First-principles data

Compound, Functional, z(Ag) − z(top atoms of clean surface) [angstrom], Ag off-centering distance [angstrom], Distance from the silver atom to its nearest ruthenium neighbor [angstrom], Bader charge on Ag [e], Largest host-lattice atomic displacement u_max [angstrom]
single silver atom substituted into the ruthenium lattice 0.3 Å beneath the (10-11) face, rev-vdW-DF2, 0.13, 0.44, 2.67, -0.12, 0.10